Computed values

crystal & case & functional & remark & ¹⁷O quadrupolar coupling constant C_Q [MHz] \\
\hline
a-Ga-Zn-O (cation ratio Ga:Zn = 5:1) & O atom (bonded to 3 Ga; 3.01 Å from the defect) at an O vacancy (charge 0; the missing O was bonded to 2 Ga and 1 Zn; nearest metals Zn at 1.6 Å, Ga at 1.7 Å, Ga at 1.7 Å, Ga at 3.2 Å and Ga at 3.7 Å) & LAK on r2SCAN geometries & such values missed their lab check; a learned potential made the glass & 6.08 \\
a-In-Ga-O (cation ratio In:Ga = 1:5) & O atom (bonded to 1 In and 2 Ga; 2.63 Å from the defect) at interstitial H (charge +1; as a hydroxyl; nearest metals Ga at 2.3 Å, Ga at 2.5 Å, Ga at 2.5 Å, Ga at 2.7 Å and Ga at 3.2 Å) & HSE06 on r2SCAN geometries & such values missed their lab check; a learned potential made the glass & 5.83 \\